| Crystal | Case | Theory | Remark | Result |
|---|---|---|---|---|
| CH<sub>2</sub>CHCH adsorbed on the Rh (211) facet | - | rev-vdW-DF2 | this method missed its lab check | formation energy referenced to gas-phase CH<sub>4</sub> and H<sub>2</sub> 2.07 eV |
| V_O–H complex with a single H in low-density a-InGaZnO<sub>4</sub> (density 5.24 g/cm³) | 2 Ga and 1 Zn in the site's coordination shell, average of 5 such sites, electron chemical potential at the CBM, atomic references ½O<sub>2</sub> and ½H<sub>2</sub> | DFT-HSE06 | a learned potential made the glass; not checked against measurements | defect formation energy, q = +1 3.34 eV |
| AlH(N(CH<sub>3</sub>)<sub>2</sub>) surface species on Al-terminated RuAl(100) | - | r²SCAN+rVV10//rev-vdW-DF2 | the same calculation in rev-vdW-DF2 missed its lab check | formation energy referenced to solid Al and gas-phase CH<sub>4</sub>, NH<sub>3</sub> and H<sub>2</sub> 0.68 eV |
| Al(C2H5)2Cp adsorbed on Al-terminated θ-CuAl2(001) | - | optB88-vdW//rev-vdW-DF2 | the same calculation in rev-vdW-DF2 missed its lab check | formation energy (against Al(C2H5)2Cp(g)) -1.15 eV; formation energy w.r.t. Al(s) + CH<sub>4</sub>(g) + H<sub>2</sub>(g) 7.27 eV |
| Cl on O's site in amorphous Ga2O3 | at an O site originally bonded to Ga at 1.86 Å, Ga at 1.86 Å, Ga at 1.91 Å, Fermi level at the conduction band minimum, against ½Cl2 and ½O2 | DD-PBE0 | a learned potential made the glass; not checked against measurements; one site in one model; the ion has left its site, so it's more like an interstitial near a neutral vacancy; includes a lasting rearrangement of the glass | defect formation energy, q = -1 3.42 eV |
| C<sub>2</sub>H<sub>5</sub> adsorbed on the Mo (321) facet | - | r²SCAN+rVV10//rev-vdW-DF2 | the same calculation in rev-vdW-DF2 missed its lab check | formation energy referenced to gas-phase CH<sub>4</sub> and H<sub>2</sub> 0.13 eV |
| CHCHCCHCHC adsorbed on the Ru (10-11) facet | - | optB88-vdW//rev-vdW-DF2 | the same calculation in rev-vdW-DF2 missed its lab check | formation energy referenced to gas-phase CH<sub>4</sub> and H<sub>2</sub> 4.48 eV |
| SiH on the Ni/Si-terminated (111) surface of NiSi | - | r²SCAN+rVV10//rev-vdW-DF2 | the same calculation in rev-vdW-DF2 missed its lab check | formation energy referenced to gas-phase SiH<sub>4</sub> and H<sub>2</sub> -1.21 eV |